Within r2SCAN+rVV10, one Kr atom on free-standing monolayer h-BN with a 16-atom hole (four rings, fused as in pyrene) whose 10 rim atoms each carry one H (the relaxed defect's two sides differ, and one is called the upper, in its physisorption well on the way in from above) is found to have a height above the sheet's mid-plane of -1.02 Å, a lateral distance from the defect's centre of 0.66 Å, a Bader charge of Kr of 0.01 e, a shortest distance from the guest Kr to the sheet's H of 3.09 Å, a largest displacement of an atom of the sheet of 0.09 Å and a net spin moment of 0.00 μB. Zr(Sc) in cubic scandium oxide (space group Ia-3, no. 206) (on the Sc site with 6 O neighbours at a mean 2.12 Å, net spin 1 μB at charge 0 and 0 μB at charge -1) was studied in DD-r2SCAN (remark: one charge is never the lowest (negative U); such barriers missed their lab check, and real ones can be far lower), where its classical capture barrier from the configuration-coordinate curves (electron capture at charge 0) equals 0.00 eV and its Marcus capture barrier (electron capture at charge 0) equals 0.00 eV. Within HSE06-D3(BJ)//r2SCAN+rVV10, the reaction O-H* + InMe3 → O-InMe2* + CH4 (first ligand exchange) on GaN(0001), with OH on three in four of the top Ga atoms and H2O on the rest (1.05 nm² cell) (remark: not checked against measurements; other bonds change too; the polar slab has an unscreened field) is found to have an adsorption energy before reaction (negative if bound) of -0.98 eV, a reaction energy (from the separated reactants to the separated products) of -2.12 eV, a reaction energy (from the separated reactants to the adsorbed products, before desorption) of -2.31 eV and a desorption energy of the gaseous product of 0.19 eV. Ge–Si bond oxidation in Ge(OH)F2-SiH3 (SiGe cluster model) by aqueous H2O2 (3 further explicit waters, etchant at 1 mol/L, multistep oxidation) was studied in LC-ωPBE-D3(BJ)/SMD//B3LYP-D4 (remark: this method missed its lab check; no saddle was found, so a constrained structure stands in for it), where its Gibbs energy of the first transition state relative to the separated reactants (Si-O forms, Ge-Si breaks and H transfer, 25 °C) equals 38.4 kJ/mol. Within DD-r2SCAN, Ta(In) in indium phosphide (in its lowest form at each charge) is found to have a relaxation volume (charge +1, Fermi level at the valence band top) of -2.9 Å³, a relaxation volume (charge +1, Fermi level at the conduction band bottom) of 11.2 Å³, a slope of the formation energy with tensile biaxial strain in the (001) plane (charge +1, Fermi level at the valence band top, minimum over orientations) of 7 meV/%, a slope of the formation energy with tensile biaxial strain in the (001) plane (charge +1, Fermi level at the valence band top, maximum over orientations) of 20 meV/%, a slope of the formation energy with tensile strain under uniaxial stress along [110] (charge +1, Fermi level at the valence band top, minimum over orientations) of 4 meV/% and a slope of the formation energy with tensile strain under uniaxial stress along [110] (charge +1, Fermi level at the valence band top, maximum over orientations) of 10 meV/%. A surface As atom (bonded to 3 In, and to Mo of the adsorbate; 0.4 Å below the adsorbate-free surface's top heavy atom) beside the adsorbed product of the step MoO2Cl2 → MoO2Cl* + Cl* on clean InAs(110) slab (coverage 0.64 per nm²) was studied in r2SCAN ΔSCF on r2SCAN+rVV10 geometries (remark: its lab check passed, but had no case like this; the product may have lower forms), where its core-level As 3d5/2 binding-energy shift (relative to the substrate's own line) equals 0.56 eV, its initial-state part of the As 3d5/2 shift (relative to the substrate's own line) equals 0.39 eV and its final-state (screening) part of the As 3d5/2 shift (relative to the substrate's own line) equals 0.17 eV. Within rev-vdW-DF2, an ordered monolayer of the phosphonic acid C8H19O3P (R-PO(OH)2 → RPO3H* + ½ H2, R = octyl) on Ni(111) (clean surface) (remark: this kind of calculation missed its lab check) is found to have a packing density with the lowest energy per molecule (out of 3.21, 3.85 and 4.81) of 4.81 molecules/nm². Within rev-vdW-DF2, the band of the bend of OH bonded to two Hf (the 3rd highest in wavenumber of 3 such; one mode per cell) at the reacting site after the step O-H* + HfCl4 → O-HfCl3* + HCl on hydroxylated m-HfO2(-111) surface (OH coverage: 2.3 nm⁻² terminal, 2.3 nm⁻² bridging) (1.3 nm² cell) (remark: not checked against measurements; the product may have lower forms) is found to have an infrared intensity (per cell, field normal to the surface) of 64 km/mol. Within HSE06, Zn on Ga's site next to a vacancy of As in CuAu-I ordered InGaAs2 (space group P-4m2) (an ordered alloy, in its lowest form at each charge) (remark: a charge isn't stable at this strain; not checked against measurements) is found to have a transition level above the valence band top at a hydrostatic volume change of -1.5% (+2/0) of -0.040 eV, a transition level above the valence band top at -2% biaxial strain in the (001) plane (+2/0) of -0.191 eV and a transition level above the valence band top at -1% strain under uniaxial stress along [100] of the tetragonal cell in the most favourable orientation (+2/0) of -0.053 eV. A Zn atom (bonded to 4 O; 3.69 Å from the defect) at an O vacancy holding two H (charge +2; as one H on metal and a hydroxyl; the missing O was bonded to 4 In; nearest metals In at 2.2 Å, In at 2.2 Å, In at 2.5 Å, Zn at 3.0 Å and In at 3.1 Å) in amorphous 2:1:3 indium-gallium-zinc oxide was studied in HSE06 on r2SCAN geometries (remark: such values missed their lab check; a learned potential made the glass; includes a lasting rearrangement of the glass), where its quadrupole coupling C_Q of ⁶⁷Zn equals 27.3 MHz. Within r2SCAN with semicore states, a Ga atom (bonded to 5 O at 1.88 to 2.05 Å) in amorphous 2:1:2 indium-gallium-zinc oxide (defect-free, quenched sample 6) (remark: such values missed their lab check; a learned potential made the glass) is found to have a quadrupole coupling C_Q of ⁷¹Ga of -14.7 MHz. Within TASK on r2SCAN+rVV10 geometries, a shorted FeCAP made of (001)-oriented Pca21 ZrO2 and Mo(110) electrodes (8 cation planes thick, bcc Mo strained to fit the film, abrupt single-domain model, polarization counted from cubic fluorite, with 1/2 O added for each outermost cation at its top interface, at the top electrode) (remark: the same calculation in r2SCAN+rVV10 missed its lab check; includes any change in the interface's bonding) is found to have a change in the electron barrier on polarization switching (pointing away from the electrode minus toward it) of -0.11 eV. Within LC-ωPBE-D3(BJ)/SMD//B3LYP-D4, the aqueous cleavage of the Ge-Si bond of Ge(OH)-Si at a corner of a ten-atom cage cut from silicon and capped with H, as on a (111) face, with Si elsewhere (a cluster model of SiGe) by F⁻ (3 further explicit waters, etchant at 1 mol/L, direct path with no adduct) (remark: this method missed its lab check; ωB97M-V's barriers for Ge and SiGe are far above those from measured etch rates) is found to have a Gibbs energy barrier at 25 °C (largest rise from the reactants or any minimum reached first) of 167.5 kJ/mol and a log10 of the Eyring rate per bond in s⁻¹ (25 °C, 1 mol/L of etchant) of -16.5. A Zn atom (bonded to 3 O; to 4 O without the defect; 1.58 Å from the defect) at an O vacancy (charge 0; the missing O was bonded to 1 In and 3 Zn; nearest metals Zn at 1.5 Å, Zn at 1.6 Å, Zn at 1.6 Å, In at 2.4 Å and Zn at 3.6 Å) in amorphous 1:1:4 indium-gallium-zinc oxide was studied in r2SCAN (remark: not checked against measurements; a learned potential made the glass; with the core hole its sign may differ), where its initial-state Zn 1s binding-energy shift (relative to its element's mean in the defect-free film) equals 1.15 eV and its initial-state Zn 1s binding-energy shift (relative to the same atom without the defect) equals 0.60 eV. Within r2SCAN, P on Al's site in alpha-Al2O3 (space group R-3c) (charge -2, C3 symmetry, atom: the defect's P, with 3 O as neighbours) is found to have an on-site force constant (stiffest axis, with all other atoms held) of 17.8 eV/Å², an on-site force constant (middle axis, with all other atoms held) of 14.2 eV/Å² and an on-site force constant (softest axis, with all other atoms held) of 14.2 eV/Å². gaseous W(CO)5(PMe3) (name: pentacarbonyl(trimethylphosphine)tungsten) was studied in binary-encounter-Bethe (BEB) theory on Hartree-Fock orbitals with an ωB97M-V threshold (remark: not checked against measurements), where its total electron-impact ionization cross section at 8 eV equals 0.292 Å², its total electron-impact ionization cross section at 10 eV equals 1.63 Å², its total electron-impact ionization cross section at 12 eV equals 2.93 Å², its total electron-impact ionization cross section at 15 eV equals 4.90 Å², its total electron-impact ionization cross section at 20 eV equals 9.81 Å² and its total electron-impact ionization cross section at 30 eV equals 19.1 Å². Within RPBE//r2SCAN+rVV10, the reaction Zn* + 2 F* + SiBr4(g) → ZnFBr(g) + SiFBr3(g) at the added Zn atom (originally bonded to 5 F) on ZnF2(110) + 1 ZnF2 unit (1.65 nm² cell) (remark: r2SCAN+rVV10 missed its lab check on which materials etch) is found to have an overall reaction energy per atom removed of -0.53 eV. In on Si's site next to S on Si's site in diamond cubic Si (space group Fd-3m) (charge 0, spin 1/2, about C3v symmetry, nucleus: Si with 4 Si at 2.36 Å, 4.49 Å from the atom with the most spin, mean of 3 alike) was studied in HSE06 (remark: probably depends on the cell's size; the isotropic part lacks core polarization), where its principal ²⁹Si hyperfine value (smallest in size) equals -7.62 MHz, its principal ²⁹Si hyperfine value (middle in size) equals -7.73 MHz and its principal ²⁹Si hyperfine value (largest in size) equals -7.79 MHz. the reaction Cu(hfac)2(g) + 2 Al(CH3CH(CH2)CH3)3(g) → CuAl2(s) + 3/2 CF3CHCHC(CF3)O(g) + 6 CH3C(CH2)CH3(g) + 5/2 CO(g) + H2(g) + 3 HF(g) (hfac: hexafluoroacetylacetonate) was studied in rev-vdW-DF2 (remark: this method missed its lab check, putting depositions too far uphill), where its electronic reaction energy equals 4.39 eV, its reaction free energy with each gas at 1 bar (200 °C) equals -4.88 eV, its reaction free energy with each gas at 1 bar (300 °C) equals -6.63 eV and its reaction free energy with each gas at 1 bar (400 °C) equals -8.37 eV. Within PBEsol, intragranular diffusion of Ti in bulk Cu (remark: the same calculation in r2SCAN missed its lab check) is found to have a migration barrier of the pair of substitutional Ti and a vacancy on Cu sites of 0.74 eV. Pca2₁ HfO2 with 6.25% Nd on cation sites, compensated by vacancies on 1.56% of O sites ((111) film at -2% biaxial strain, one quasi-random Hf30Nd2O63 cell, uniform polarization reversal with the polar and spacer layers swapping roles) was studied in LDA (remark: the same calculation in r2SCAN+rVV10 missed its lab check; real films switch at far lower fields), where its intrinsic coercive field from the path's steepest slope (forward) equals 8.4 MV/cm and its intrinsic coercive field from the path's steepest slope (backward) equals 8.4 MV/cm. Within RPBE, an isolated Mg adatom at the A-type step (square microfacet) of Ti(0001) (remark: the same calculation in r2SCAN+rVV10 missed its lab check on metal adatoms) is found to have an adsorption energy at the step's foot, from the free atom (negative if bound) of -1.860 eV. Within PBEsol on HSE06 geometries, Mo(Ti) in rutile titanium dioxide (charge -1, spin 3/2, about D2h symmetry, nucleus: O with 2 Ti at 1.91 Å and 1 Mo at 2.05 Å, 2.05 Å from the atom with the most spin, mean of 2 alike) is found to have an isotropic ¹⁷O hyperfine coupling a of 3.16 MHz, an axial ¹⁷O hyperfine coupling b (A∥ = a + 2b) of -0.82 MHz, a quadrupole coupling eQVzz/h of ¹⁷O of -1.54 MHz and a net spin on the atom (in its Voronoi cell) of 0.049 electrons. β-phase Ga2O3 (C2/m) at a doping level of 3.2×10²¹ cm⁻³ (Pb substituting for 8.33% of the Ga atoms) (periodic array of neutral dopants, site beside 6 O, at the undoped r2SCAN lattice, site symmetry m, no spin-orbit coupling) was studied in r2SCAN (remark: not checked against measurements; its carriers are neither clearly free nor bound), where its calculated mean energy of the majority-spin Pb s level in the gap (above the valence band edge) equals 2.33 eV, its calculated bottom of the majority-spin Pb s level in the gap (above the valence band edge) equals 1.76 eV, its calculated top of the majority-spin Pb s level in the gap (above the valence band edge) equals 2.52 eV, its filling of the majority-spin Pb s level in the gap equals 92 % and its share on Pb of the majority-spin Pb s level in the gap equals 38 %. The etch step CH3Cl(g) → CH3 (on 1 P) + Cl (on 1 Ga) (CH3Cl breaking its C-Cl bond) on bare (110) facet of GaP (1.25 nm² cell) was studied in HSE06-D3(BJ)//r2SCAN+rVV10 (remark: not checked against measurements), where its activation barrier (from the adsorbed state) equals 0.78 eV, its transition-state energy (relative to the separated reactants) equals 0.15 eV, its reverse barrier equals 2.05 eV and its overall barrier (largest rise from any state to a later one) equals 0.78 eV. A Zn atom (bonded to 4 O; 3.44 Å from the defect) at an O vacancy holding two H (charge 0; as two H on metals; the missing O was bonded to 4 Zn; nearest metals Zn at 1.7 Å, Zn at 2.0 Å, Zn at 2.1 Å, Zn at 2.6 Å and In at 3.1 Å) in amorphous In-Zn-O with In:Zn = 1:5 was studied in LAK on r2SCAN geometries (remark: such values missed their lab check; a learned potential made the glass), where its quadrupole coupling C_Q of ⁶⁷Zn equals 15.1 MHz. the reaction ZrCpCl* → ZrCl* + (Cp)* on Al-terminated D023-ZrAl3(110) was studied in rev-vdW-DF2 (remark: a much lower path may exist; DFT didn't follow the whole path), where its Zr-C distance in the transition state (breaking bond) equals 4.04 Å, its magnitude of the transition state's imaginary frequency (rigid slab) equals 72 cm-1, its net Bader charge on the adsorbate in the transition state equals -0.19 e and its zero-point correction to the forward barrier equals -0.06 eV. Within LC-ωPBE, a near-interface Si dangling bond with two O and one Si back-bonds at SiO2 on Si(111) (1.4 Å into the amorphous SiO2 from interface 1, total charge 0, reaction: Si• + NH3 → Si-NH2 + H) (remark: one path at one site in one model; the bonds that change differ from those named; the released atom ends up bonded, not free; only one step of a longer route, starting from an intermediate; not checked against measurements) is found to have a reverse barrier of 0.48 eV. An O atom (bonded to 1 In, 2 Ga and 1 Zn; 2.87 Å from the defect) at an O vacancy with one H 3.9 Å away (charge -1; as H on metal; the missing O was bonded to 2 In and 1 Ga; the metals nearest to the vacant site are In at 1.6 Å, In at 2.0 Å, In at 2.9 Å, In at 3.5 Å and Ga at 3.5 Å) in low-density amorphous structure of InGaZnO4 at 5.24 grams per cubic centimetre was studied in r2SCAN (remark: not checked against measurements; a learned potential made the glass; metals trap two of the electrons, and in HSE06 such forms are almost never as stable as charge +1; without the cell's charged background, about 0.2 eV higher per unit of positive charge; with the core hole its sign may differ), where its initial-state O 1s binding-energy shift (relative to its element's mean in the defect-free film) equals 0.47 eV and its initial-state O 1s binding-energy shift (relative to the same atom without the defect) equals -0.09 eV. Within r2SCAN with semicore states, an O atom (bonded to 3 In at 2.05 to 2.16 Å) in amorphous In-Zn-O with In:Zn = 5:1 (defect-free, quenched sample 5) (remark: such values missed their lab check; a learned potential made the glass) is found to have a quadrupole coupling C_Q of ¹⁷O of 3.78 MHz. A C atom (bonded to 2 O and C, and to O of the surface) of intact adsorbed acetic acid on bare (111) slab of bixbyite-phase In2O3 (coverage 0.56 per nm²) was studied in PBEsol ΔSCF on r2SCAN+rVV10 geometries (remark: at best metastable, as a reacted form is lower), where its core-level C 1s binding energy (from the vacuum level of the adsorbate-free surface, calibrated to one measured line) equals 293.24 eV. the Ir(acac)3/H2 thermal ALD process for Ir on Ir(211) (doses: 10 Pa for 2 s then 100 Pa for 10 s, with 5 s purges, acac: acetylacetonate) was studied in a mean-field microkinetic model on optB88-vdW//rev-vdW-DF2 (worse than guessing on published processes) (remark: this model missed its lab check; every site acts as a step edge in the model; the model has no sink for the precursor's carbon, so any that stays limits growth; no growth of Ir, with solid C favoured; that may be false, as this functional puts deposition too far uphill), where its net Ir growth per cycle (100 °C) equals 0.00 atoms/nm² and its net Ir growth per cycle (200 °C) equals 0.11 atoms/nm².